Ra2PtCmO6 [Fm-3m] by r²SCAN -> mean net atomic charge of Ra from Bader analysis 1.62 e, mean net atomic charge of Pt from Bader analysis 1.72 e, ⟨q$_{Bader}$⟩(Cm) 2.13 e, mean net atomic charge of O from Bader analysis -1.18 e